Calculated properties

ωB97M-V/SMD//B3LYP-D4 gives the aqueous cleavage of the Si-Si bond of SiHF2-SiH3 (a cluster model of silicon) by HF2⁻ with NH4⁺ (3 further explicit waters, etchant at 1 mol/L, its parts already together, associative path) (remark: this method missed its lab check) a third-intermediate electronic energy relative to separated reactants, after bond scission with a new group on the centre of -28.6 kJ/mol, an electronic energy of transition state 4 (2 H transfers) vs. separated reactants of -24.2 kJ/mol and an electronic energy of the product complex relative to the isolated reactants of -193.8 kJ/mol.
ωB97M-V/SMD//B3LYP-D4 predicts that B-N bond hydrolysis of B(NH2)2-NHB(NH2)2 (BN cluster model) in water (pure water, 3 explicit water molecules added, via the associative pathway) (remark: this method missed its lab check) has an electronic energy of INT3 (adduct) relative to the separated reactants of -25.4 kJ/mol, a TS4 electronic energy relative to infinitely separated reactants (B-N bond scission) of -7.2 kJ/mol and an electronic energy of the product complex relative to the isolated reactants of -73.6 kJ/mol.
ωB97M-V/SMD//B3LYP-D4 predicts that the aqueous cleavage of the Si-O bond of Si(OSiH3)2F-OSiH3 (a cluster model of SiO2) by water (helped by F⁻) (3 further explicit waters, etchant at 1 mol/L, associative path) (remark: this method missed its lab check) has an electronic energy of INT3 (adduct) relative to the separated reactants of -26.6 kJ/mol, an electronic energy ΔE of the fourth reaction intermediate (adduct) referenced to infinitely separated reactants of -37.0 kJ/mol and a TS4 electronic energy relative to infinitely separated reactants (Si-O bond scission) of -31.4 kJ/mol.
ωB97M-V/SMD//B3LYP-D4 gives Mo–O bond cleavage in MoO2(OH)-OMoO2OH (a cluster model of MoO3) by HF2⁻ in aqueous solution (microsolvated by 4 extra waters, 1 mol/L etchant, metal binds the entering ligand first) (remark: this method missed its lab check; includes the metal's uptake of water; the metal may hold too few waters; forms with a further bridge, which can be much lower, were left out) an electronic energy of the third intermediate, bond-intact adduct with a new group other than water on the metal, measured from the separated reactants of -120.8 kJ/mol, a TS4 electronic energy relative to infinitely separated reactants (Mo-O bond scission) of -98.3 kJ/mol and an electronic energy of the product complex relative to the isolated reactants of -121.5 kJ/mol.
ωB97M-V/SMD//B3LYP-D4 predicts that Ti–O bond cleavage in TiF3-OTi(OH)3 (a cluster model of TiO2) by HF2⁻ in aqueous solution (microsolvated by 3 extra waters, 1 mol/L etchant, metal binds the entering ligand first) (remark: this method missed its lab check; includes the metal's uptake of water; the metal may hold too few waters; forms with a further bridge, which can be much lower, were left out) has an electronic energy of the third intermediate, bond-intact adduct with a new group other than water on the metal, measured from the separated reactants of -186.2 kJ/mol.